Computed values

rev-vdW-DF2 run on Ti in place of one Si atom in the top plane of the Si/Ti-terminated TiSi(210) surface, b shortest, a longest axis (b < c < a) (remark: this method missed its lab check on pure metals) finished: substitution energy of Ti for Si relative to bulk Ti and bulk Si = 2.50 eV, solute segregation energy (zero at the corresponding site 5.0 Å deep, negative where this site is more stable) = -0.13 eV
DD-PBE0 on HSE06 geometries run on alpha-quartz silicon dioxide, (P_{Si} + Sn_{Si}) complex, charge 0, spin 1/2, about C1 symmetry, nucleus: O with 1 P at 1.49 Å and 1 Sn at 2.17 Å, 2.17 Å from the atom with the most spin finished: ¹⁷O isotropic hyperfine coupling constant = -152 MHz, ¹⁷O anisotropic HFCC A_aniso (A∥ = A_iso + 2A_aniso) = -19.3 MHz, quadrupolar coupling constant χ of oxygen-17 = -5.11 MHz, N↑ − N↓ in the atom's Voronoi cell = 0.137 electrons
HSE06 run on theta-aluminium oxide [C2/m], (F_{O} + Mg_{Al}) complex, charge -1, spin 1/2, on the O site with 3 Al at a mean 1.83 Å and the Al site with 6 O at a mean 1.93 Å, about C1 symmetry, nucleus: O with 2 Al at 1.74 to 1.79 Å and 1 Mg at 1.99 Å, 3.46 Å from the atom with the most spin (remark: this charge is never the stable one) finished: ¹⁷O isotropic hyperfine coupling constant = -76.8 MHz, ¹⁷O anisotropic HFCC A_aniso (A∥ = A_iso + 2A_aniso) = -5.58 MHz, quadrupolar coupling constant χ of oxygen-17 = -2.09 MHz, asymmetry parameter of the electric-field-gradient (EFG) tensor = 0.52, N↑ − N↓ in the atom's Voronoi cell = 0.054 electrons, local s-channel spin population (PAW-sphere projection) = 0.008 electrons
r2SCAN with HSE06 band edges run on rhombohedral barium titanium oxide, Be_{Ba} defect, μi = μi(pure element) for every species (remark: not checked against measurements) finished: defect formation energy E^f for a mid-gap Fermi level = 3.62 eV, preferred defect charge q with the electron chemical potential at mid-gap = 0.00 e
r2SCAN run on titanium disilicide (TiSi2) [Cmcm], P bound to the Ti vacancy, P coordinated by 8 Si finished: q_Bader(P) = -1.46 e, phosphorus atomic volume V from Bader partitioning = 18.2 Å³
PBEsol run on Ar diffusion along the coincidence interface of Ru(0001) with Ti-terminated TiN(111), matched at 16:13 surface cells, rotated by 13.9°, TiN strained by 0.3% and 0.3% (remark: the same calculation in r2SCAN missed its lab check; an idealized interface) finished: energy of Ar in the substitutional position above its ground-state configuration there = 0.00 eV, energy of the Ar_Ru–v_Ru pair above the most favourable Ar configuration there = 0.03 eV
r2SCAN ΔSCF on r2SCAN+rVV10 geometries run on clean (-111) face of HfO2 in the monoclinic phase, Nb atom (in Cl4Nb; bonded to 4 Cl, and to 2 O of the surface) of reacted NbCl5 (split into Cl4Nb (on Hf and O) and Cl (on Hf)), surface coverage 0.76 nm⁻² (remark: not checked against measurements; other products may be lower; less sure, as electrons probably drifted into a level that the hole pulls down; less sure for a transition metal in a compound) finished: XPS chemical shift of Nb 3d5/2 vs. Nb bonded to 5 Cl in NbCl5(g) = -1.97 eV, final-state effect on the Nb 3d5/2 core-electron binding energy shift from Nb bonded to 5 Cl in gaseous NbCl5 = -1.31 eV
LC-ωPBE-D3(BJ)/SMD//B3LYP-D4 run on the aqueous cleavage of the Si-O bond of Si(OSiH3)2(OH)-OH (a cluster model of SiO2) by acid hydrolysis with H3O⁺, 3 further explicit waters, etchant at 1 mol/L, associative path (remark: this method missed its lab check; the change with temperature is unreliable; probably too high, as the hydronium must stay beside the bond) finished: log10 of the pseudo-first-order Eyring rate constant per bond in s⁻¹ at 80 °C and 1 mol/L etchant = 0.6, log10 of the pseudo-first-order Eyring rate constant per bond in s⁻¹ at 160 °C and 1 mol/L etchant = 1.1
HSE06 ΔSCF run on strained Si pseudomorphic on Si0.75Ge0.25(001), Si atom (bonded to 3 Si at 2.35 to 2.37 Å and 1 Ge at 2.40 Å; 2.4 Å from the defect's centre; 7.6 Å into the Si0.75Ge0.25 from the other interface) at interstitial H (charge -1; 7.7 Å into the Si0.75Ge0.25 from the interface) in a stack (remark: atoms' shifts narrowly missed their lab check; one small model of the interface; the frozen core made Si's shifts 12% too large in test molecules) finished: Si 2p XPS peak shift towards higher binding energy from the mean peak position inside defect-free Si0.75Ge0.25 = -0.33 eV
HSE06 run on baddeleyite (zirconium oxide), W_{Zr} defect, charge 0, spin 1, about C1 symmetry, nucleus: W with 7 O at 2.02 to 2.20 Å, part of the defect and with the most spin (remark: transition-metal guests' couplings missed their lab check; much of the isotropic part may be the PAW potential's error; the PAW potential made test molecules' isotropic parts too large; the orbital term is left out, and may be large; the isotropic part lacks core polarization; in a test radical the isotropic part was over 25% off the all-electron value) finished: tungsten-183 principal hyperfine parameter of least magnitude = -158 MHz, tungsten-183 principal hyperfine parameter (middle by magnitude) = -177 MHz, ¹⁸³W hyperfine coupling Azz (principal component with the largest absolute value) = -196 MHz
LC-ωPBE-D3(BJ)/SMD//B3LYP-D4 run on the aqueous cleavage of the Ge-S bond of GeH2(OH)-SGeH3 (a cluster model of GeS2) by water, 3 further explicit waters, in pure water, associative path (remark: this method missed its lab check; in ωB97M-V/SMD it lies below a neighboring minimum, so is no barrier from that side) finished: ΔG(separated reactants → TS1) for Ge-O formation with 2 H transfers at 25 °C = 87.5 kJ mol⁻¹
harmonic transition-state theory on RPBE//rev-vdW-DF2 run on dissociation of adsorbed CH3OH into adsorbed CH3O and H on (CH3)3CN-precovered Mo(110) (2.9 (CH3)3CN per nm²), slab cell with a surface area of 1.75 nm² (remark: any barrier to entering the layer is left out) finished: log₁₀ of the reaction probability per gas-surface collision at 300 °C, without blocking by the layer = -9.5